{"formula": "MgTa2Zr", "sg": "#99", "xc": "PET-MAD-S 1.6 (machine-learned potential)", "volume [Å³ per atom]": 20}
{"formula": "RhRu", "sg": "#221", "case": "on the lattice of RhAl", "xc": "r²SCAN", "remark": "without LO-TO splitting", "highest zone-center phonon frequency [cm⁻¹]": 195}
{"formula": "BaLaPd2P2", "sg": "P-3m1", "case": "at 6 GPa", "xc": "HSEsol+SOC", "density of states within about 0.2 eV of the Fermi level [states/eV per atom]": 0.205}
{"formula": "RhPt2Zn", "sg": "Cmmm", "xc": "LDA", "lowest optical phonon at the zone centre (negative if imaginary) [cm⁻¹]": 64.85}
{"formula": "Ba2BiSbO6", "sg": "#12", "xc": "HSE06", "formation energy [eV per atom]": -2.0}
{"formula": "Ga5AsSb4", "sg": "I-4m2", "case": "on the lattice of In5AsSb4", "xc": "TASK", "density of states within about 0.2 eV of the Fermi level [states/eV per atom]": 0.029}
{"formula": "Mg2Sc2Ni", "sg": "I4/mmm", "case": "+2% biaxial strain in the (001) plane, other dimensions held", "xc": "rSCAN", "density of states within about 0.2 eV of the Fermi level [states/eV per atom]": 0.513}
{"formula": "ordered InAs0.2Sb0.8", "sg": "#8", "xc": "PBEsol", "bulk modulus [GPa]": 45}
{"formula": "HfNbVN3", "sg": "P312", "xc": "r²SCAN+rVV10", "net magnetic moment [μB per atom]": 0.2}
{"formula": "ZnV2O6", "sg": "C2", "case": "+0.75% biaxial strain in the (100) plane", "xc": "PBEsol", "volume [Å³ per atom]": 14}
{"formula": "InAl3Sb2P2", "sg": "P3m1", "case": "+1.5% uniaxial strain along [1-100], other dimensions held", "xc": "PBEsol", "remark": "without LO-TO splitting", "highest zone-center phonon frequency [cm⁻¹]": 416}
{"formula": "tetragonal SrRuO3", "sg": "#140", "case": "-2% uniaxial strain along [001]", "xc": "PBEsol", "net magnetic moment [μB per atom]": 0.3, "measured": "unstrained SrRuO3 (orthorhombic perovskite, Pnma): saturation moment per atom 0.28 μB"}
{"formula": "Hf2Nb5", "sg": "#166", "xc": "SG4", "calculated band gap [eV]": 0.0}
{"formula": "Pb6SSe5", "sg": "#12", "case": "-1% biaxial strain in the (100) plane", "xc": "r²SCAN", "energy relative to the unstrained cell [meV/atom]": 1.410, "mean in-plane stress, positive in tension [GPa]": -0.780}
{"formula": "ordered Hf0.5Zr0.5GeO4", "sg": "#119", "case": "-3% biaxial strain in the (100) plane", "xc": "r²SCAN", "lowest optical phonon at the zone centre (negative if imaginary) [cm⁻¹]": 45.51, "mean electronic relative permittivity": 4.024, "long-wavelength refractive index (mean over directions)": 2.006}
{"formula": "Ga3AlN3As", "sg": "#156", "xc": "PET-OMat-S (machine-learned potential)", "lowest optical phonon at the zone centre (negative if imaginary) [cm⁻¹]": 76.92}
{"formula": "ordered Mg0.5Zn0.5O", "sg": "#156", "case": "+1% biaxial strain in the (0001) plane", "xc": "rigid-ion Morse (force field)", "energy relative to the unstrained cell [meV/atom]": 1.014, "mean in-plane stress, positive in tension [GPa]": 1.324}
{"formula": "scheelite HfGeO4", "case": "+1.2% uniaxial strain along [100]", "xc": "HSE06", "calculated band gap [eV]": 6.1}
{"formula": "PdAlO2", "sg": "#194", "xc": "SevenNet-l3i5 (machine-learned potential)", "volume [Å³ per atom]": 11}
{"formula": "Cu4TiTe2S2", "sg": "#42", "xc": "PET-OMAD-S (machine-learned potential)", "shear modulus (Hill average) [GPa]": 30.14, "Young's modulus (Hill average) [GPa]": 79.22, "highest zone-centre vibration of the computed cell [cm⁻¹]": 376.9, "energy of mixing from Cu4TiS4 and Cu4TiTe4 in the I-42m structure [meV/atom]": 33.13, "Poisson's ratio (Hill average)": 0.314, "longitudinal speed of sound in a polycrystal [km/s]": 4.374}
{"formula": "Zr3Ti6C2N", "sg": "C2/m", "xc": "vdW-DF3-opt2", "remark": "doubtful: it includes the strain energy of another functional's geometry", "energy of mixing from ZrTi2N and ZrTi2C in the Cmmm structure [meV/atom]": -2.953}
{"formula": "TiIr", "sg": "#51", "xc": "MACE-MPA-0 (machine-learned potential)", "remark": "without LO-TO splitting", "highest zone-center phonon frequency [cm⁻¹]": 231}
{"formula": "MoGeP", "sg": "#129", "xc": "HSE06", "density of states within about 0.2 eV of the Fermi level [states/eV per atom]": 0.636, "shear modulus (Hill average) [GPa]": 54.61, "Young's modulus (Hill average) [GPa]": 149.2, "elastic constant C11 [GPa]": 202.7, "elastic constant C12 [GPa]": 162.9, "elastic constant C13 [GPa]": 163.1}
{"formula": "ordered CsMg2Se1.5S0.5", "sg": "#38", "xc": "PBEsol", "lowest optical phonon at the zone centre (negative if imaginary) [cm⁻¹]": -35.22}